| compound | space group | functional | work function [eV] |
|---|---|---|---|
| (111)-oriented TcSc<sub>2</sub>Li surface | Fm-3m | r²SCAN | 3.06 |